[HISS] NpS2 in P4/nmm, no. 129, P_S defect (8-fold site), 1 in 16: total magnetization of the cell = 31 μB, largest local spin magnetic moment μ_spin = 3.583 μB
[PBEsol+DMFT] ScSbNi2O6 in R3, no. 146: max. long-lived d moment (PM state) = 1.882 μB, largest equal-time local magnetic moment of any d shell = 1.918 μB
[r2SCAN] Ir6Rh6TiAl3 in Fmm2: electronic density of states near the Fermi level (within about 0.4 eV) = 0.835 states/eV per atom, enthalpy of mixing ΔH_mix from the Pmmm end members Ir3Rh3Al2 and Ir3Rh3Ti2 = -9.614 meV atom⁻¹
[LDA] SrPt5Sb in P-1, no. 2, V_Sr⁰ defect (18-fold site), 42-atom cell, from the pure elements (remark: doubtful: it includes the strain energy of another functional's geometry): formation energy = 5.81 eV
[TASK] Mg3N2 in P63/mmc, no. 194, (10-10) facet, 6.0 Å film: electron affinity = 1.32 eV
[r2SCAN] In2Ga5P6As in P1, no. 1, V_Ga⁰ defect (site 1 of 5), 42-atom cell: average outward displacement of the defect's nearest neighbors = -0.126 angstrom, largest displacement of a host atom = 0.183 angstrom
[r2SCAN] Sr2Pt2Al3 in C2/m, no. 12, (100) facet, 9.7 Å film: WF = 3.00 eV
[r2SCAN] AlB2-type HfB2, Cr_Hf defect, 25% Cr: electronic density of states near the Fermi level (within about 0.4 eV) = 0.299 states/eV per atom